DFT-r2SCAN run on CaLaAgHgO4 [P2/c] finished: shear elastic modulus = 20 GPa, Young's modulus of elasticity = 57 GPa